Calculations on an ordered monolayer of the carboxylic acid C12H24O2 (R-COOH → RCOO* + ½ H2, R = undecyl) on bare W(110) (4.72 molecules per nm², 1 per cell) with r2SCAN+rVV10 on rev-vdW-DF2 geometries (remark: not checked against measurements) yield a SAM formation energy per molecule vs the unfunctionalized surface and gas-phase precursor (negative if exothermic) of -3.13 eV and a bare-surface work function Φ0 of 5.02 eV.
Calculations on Al substituting for Hf in a stack of amorphous HfO₂ sandwiched between TiN(001) electrodes, with 5.2 nm⁻² of excess O (N = 8.6×10¹³ cm⁻², a-HfO₂ site coordinated to 7 O, 9.4 Å from the electrode's outermost plane at interface 2) with HSE (remark: one site in one model; includes a wider rearrangement of the stack; a hybrid's energy for a metal is a doubtful reference; not checked against measurements) yield a defect formation energy, Fermi level at that of the electrode, fcc Al and hcp Hf references of 2.81 eV.
Calculations on surface decomposition of WOCl* to WCl* + O* on the Si termination of tetragonal-phase WSi₂(112) with rev-vdW-DF2 (remark: this method missed its lab check; a much lower path may exist) yield an ETS − EIS, with the adsorbed reactant as initial state of 1.27 eV.
Calculations on K_Al in aluminum nitride (AlN) with DD-RSH-CAM (remark: this charge state isn't settled) yield a dNN(K–N) at q = -2 of 2.35 Å and an off-center displacement of K (charge state -2) of 0.13 Å.
Calculations on the reaction Mo(cht)(CO)3 → Mo(cht)(CO)2* + CO (Mo(cht)(CO)3 = tricarbonyl(cycloheptatriene)molybdenum) at a full inhibitor layer of acetic acid (bound by AcOH + OH* → C2H3O2* + H2O; 5.4 per nm²) on a-Al₂O₃ with a surface OH coverage of 7.2 per nm² (1.11 nm² periodic slab model) with HSE06-D3(BJ)//r2SCAN+rVV10 (remark: not checked against measurements; a surface atom is drawn up, over an unknown barrier; from a constrained structure, not a true saddle; one patch of a glass that a learned potential made; the reference layer relaxed to a lower form; the slab has a lower form) yield a transition-state energy relative to the separated reactants of 3.21 eV, an energy barrier with respect to the adsorbed state of 3.93 eV and a change in transition-state energy on inhibition, inhibited minus uninhibited, most favourable site on each surface of 2.94 eV.
With GGA-PBEsol, we obtain for wurtzite Al0.75Sc0.25N with Y on 2.08% of the cation sites (stress-free, one quasi-random Al35Sc12YN48 cell) (remark: the same calculation in r2SCAN+rVV10 missed its lab check) a high-frequency relative permittivity ε∞ perpendicular to c of 5.28 and an out-of-plane optical dielectric constant (parallel to c) of 5.54.
With ωB97M-V/SMD//B3LYP-D4 with no outer waters, we obtain for the reaction [MnCl(H₂O)₅]²⁺(aq) + Cl⁻(aq) ⇌ [MnCl₂(H₂O)₄]⁺(aq) + H₂O (remark: this method missed its lab check; the method's mean absolute error on like measurements is 8.1 log units) a log K for binding at 25 °C of 12.4 and a standard Gibbs free energy of reaction at 25 °C of -70.8 kJ mol⁻¹.
Calculations on an unsupported 1.17-nm-thick nanosheet with (010) faces, made of nickel monosilicide (NiSi) in Pnma, #62 (slab of 7 atomic layers, ordered O adlayer (3.5 atoms/nm²) on the top surface) with RPBE on rescaled r2SCAN geometries yield a density of states at the Fermi energy per conductor atom of 0.371 states/(eV atom).
Calculations on Sc/V co-substituted Pca2₁ ZrO₂ (Sc on 6.25% of cation sites, V on 6.25% of cation sites) (zero external stress, one Zr₂₈Sc₂V₂O₆₄ SQS supercell, one domain, index 1 for the long axis and 3 for the polar axis, pointing along P relative to fluorite) with r²SCAN (remark: not checked against measurements) yield an elastic stiffness constant C44 of 70 GPa, an elastic stiffness constant C55 of 46 GPa and an elastic stiffness constant C66 of 81 GPa.
With r²SCAN, we obtain for a Ga atom (bonded to 4 O; 3.93 Å from the defect) at an O vacancy holding one H (charge -1; as H on metal; the missing O was bonded to 1 In and 2 Zn; nearest metals Zn at 1.9 Å, Zn at 2.3 Å, Zn at 2.9 Å, In at 2.9 Å and Zn at 3.3 Å) in amorphous In-Ga-Zn-O (In:Ga:Zn = 1:1:2) (remark: not checked against measurements; a learned potential made the glass; it may ionize in a larger cell; metals trap two of the electrons, and in HSE06 such forms are almost never as stable as charge +1; includes a lasting rearrangement of the glass; without the cell's charged background, about 0.2 eV higher per unit of positive charge; with the core hole its sign may differ) an initial-state Ga 1s core-level shift (CLS) from the mean Ga binding energy in the defect-free film of 0.30 eV and a ΔEB(Ga 1s, initial state) with respect to the same site in the defect-free cell of 0.26 eV.
Calculations on the gas-phase dissociative electron attachment e⁻ + SnMe3(GeH3) → SnMe2(GeH3) + CH3⁻ with PBE0-D3(BJ)//ωB97X-D3(BJ) (remark: not checked against measurements) yield a minimum energy thermochemically required for the reaction at 0 K of 2.89 eV.
Calculations on an O atom (neighbours Ga at 1.84 Å (which has 3 O), Ga at 1.84 Å (4 O), Zn at 1.97 Å (4 O); 3.09 Å from the defect) at an O vacancy (charge +1; the missing O was bonded to 2 Ga and 2 Zn; nearest metals Ga at 1.8 Å, Zn at 1.9 Å, Ga at 2.4 Å, Zn at 2.4 Å and Ga at 3.5 Å) in amorphous In-Ga-Zn oxide (In:Ga:Zn = 1:3:6) with HSE06 on r2SCAN geometries (remark: a learned potential made the glass; this form is never the stable one in HSE06) yield an atomic s spin population ρs in the PAW sphere of 0.004 electrons and an atomic p spin population (PAW sphere) of 0.067 electrons.
With harmonic transition-state theory on RPBE//rev-vdW-DF2, we obtain for the reaction SiHCl3* → SiCl3* + H* on Mo(111) (remark: it probably has a faster way to split; the saddle is mainly another motion than the bond's breaking; further bonds break past the saddle) a common logarithm of the rate constant of the back reaction in s⁻¹ per site, at 300 °C and unit coverages of -7.5 and a log10 of the reaction probability per gas-surface collision at 300 °C of -5.3.
Calculations on Moᵢ in baddeleyite-type hafnium oxide (global-minimum configuration found for each charge state) with HSE (remark: the supercell may bias an open shell's anisotropy; not checked against measurements) yield a change in charged-state formation energy at EF = VBM, q = +2, hydrostatic ΔV/V = -1.5% of 149 meV, a change in charged-state formation energy at EF = VBM, q = +2, hydrostatic ΔV/V = +1.5% of -179 meV, a formation energy at -2% (001) biaxial strain relative to the unstrained crystal, charge state +2, Fermi level at the valence band maximum of 122 meV, a formation energy at +2% (001) biaxial strain relative to the unstrained crystal, charge state +2, Fermi level at the valence band maximum of -181 meV, a ΔEf (q = +2, EF = E_VBM) at -1% strain under uniaxial stress along [100] of -56 meV and a ΔEf (q = +2, EF = E_VBM) at +1% strain under uniaxial stress along [100] of 45 meV.
Calculations on the aqueous oxidation of the Si-H bond of Si(OH)2F-H by H2O2 (3 further explicit waters, etchant at 1 mol/L, multistep oxidation) with ωB97M-V/SMD//B3LYP-D4 (remark: this method missed its lab check) yield a free energy of the pre-reaction complex with respect to the isolated reactants at 25 °C of 17.9 kJ mol⁻¹, a free energy of activation from the separated reactants to the first transition state at 25 °C (Si–O bond formation with 2 hydrogen transfers) of 68.0 kJ mol⁻¹, a free energy ΔG of the reaction intermediate referenced to infinitely separated reactants (adduct, 25 °C) of 53.9 kJ mol⁻¹, a Gibbs energy of the second transition state relative to the separated reactants (H-O forms, Si-H breaks, O-O breaks and 2 H transfers, 25 °C) of 103.5 kJ/mol and a relative Gibbs energy of the post-reaction complex (25 °C, separated reactants as zero) of -433.7 kJ mol⁻¹.
Calculations on vacancy-assisted Ge migration in tantalum carbide (TaC) in Fm3̄m, #225 (substitutional on the C site, paired with a C vacancy, chemical potentials limited by the elemental phases or spontaneous vacancy formation, competing compounds neglected) with r²SCAN (remark: this method missed its lab check; diffusion in real samples may be far faster) yield an activation energy of diffusion with equilibrium vacancies, Ta-rich of 3.73 eV and an activation energy of diffusion with equilibrium vacancies, C-rich of 4.36 eV.
Calculations on the etch reaction InF3(s) + CH3OH(g) → InF2(OCH3)(g) + HF(g) of solid InF₃ in R-3c with HSE06-D3(BJ)//r2SCAN+rVV10 (remark: only r2SCAN+rVV10 has a lab check's verdict) yield a ΔE_overall per atom removed of 3.60 eV.
With optB88-vdW//rev-vdW-DF2, we obtain for zinc oxide (ZnO) (remark: not checked against measurements; has imaginary modes) an enthalpy of formation of -1.62 eV atom⁻¹. Experimentally, it has a formation enthalpy of -83.17 kcal/mol, or -1.803 eV/atom (powder, 298 K, inactive, BET 0.5 m2/g).
With r2SCAN + T-matrix and Boltzmann transport, we obtain for As_Sb in aluminum antimonide (AlSb) (neutral point defects, number density 1·10²⁰ cm⁻³) (remark: this method missed its lab check) an average phonon-defect relaxation rate 1/τ at 0.5 THz, force-constant change only of 0.0026 ns⁻¹, an average phonon-defect relaxation rate 1/τ at 1 THz, force-constant change only of 0.065 ns⁻¹, an average phonon-defect relaxation rate 1/τ at 1.5 THz, force-constant change only of 0.93 ns⁻¹, an average phonon-defect relaxation rate 1/τ at 2 THz, force-constant change only of 7.5 ns⁻¹ and an average phonon-defect relaxation rate 1/τ at 3 THz, force-constant change only of 18 ns⁻¹.
Calculations on an H atom in an interstitial position near the boundary between monoclinic HfO₂(001) and amorphous SiO₂ (6.3 Å from interface 1 in a-SiO₂, bonded to 1 O for q = +1 and to 1 Si for q = -1) with HSE (remark: one site in one model; this method missed its lab check) yield an isotropic part of the 1H hyperfine tensor at the atom with the largest spin, charge state 0 of 1459.2 MHz.
With rev-vdW-DF2 on r2SCAN+rVV10 geometries, we obtain for one Ar atom in Al₃O₃N (amorphous) (site of lowest insertion energy in one supercell, nearest atom of the unperturbed glass 2.14 Å from its center, tightest contact Ar–Al 2.49 Å) (remark: not checked against measurements; a learned potential made the glass; bonds of the glass change) a gas insertion energy E_ins (w.r.t. the free gas, negative for binding) of 2.27 eV.
With HSE06 on r2SCAN+rVV10 geometries, we obtain for gallium-doped ZrO₂, antipolar orthorhombic phase (Pbca), 12.5% of cation sites doped, 3.12% of oxygen sites vacant as compensation (cell and ions relaxed to zero stress, single Zr₂₈Ga₄O₆₂ SQS cell) (remark: not checked against measurements; the polar phase is strongly distorted) a HOMO offset relative to the polar orthorhombic Pca2_1 phase, with levels aligned at the anions of 0.02 eV and a conduction band minimum relative to that of the polar Pca21 phase (aligned at the anions) of -0.14 eV.
Calculations on one N2 molecule on free-standing graphene with a ten-atom hole (two fused rings) whose 8 rim atoms each carry one H with transition-state theory on HSE06-D3(BJ) on r2SCAN+rVV10 geometries (remark: not checked against measurements; rough, by a factor of ten or more; no tunnelling) yield a base-10 logarithm of the membrane-crossing rate per opening in s⁻¹ from the gas phase at 1 bar and 25 °C of -0.3 and a base-10 logarithm of the membrane-crossing rate per opening in s⁻¹ from the gas phase at 1 bar and 400 °C of 3.5.
Calculations on the reaction Mo(NMe2)4 → Mo(NMe2)3* + NMe2* (with further changes of bonds; Mo(NMe2)4 = tetrakis(dimethylamido)molybdenum) on monoclinic ZrO₂(1̄11), hydroxylated (4.5 bridging OH per nm²) (1.33 nm² periodic slab model) with r2SCAN+rVV10 (remark: this method missed its lab check on barriers; a lower path may exist; its electronic state is in doubt) yield a transition-state energy relative to the separated reactants of -0.29 eV.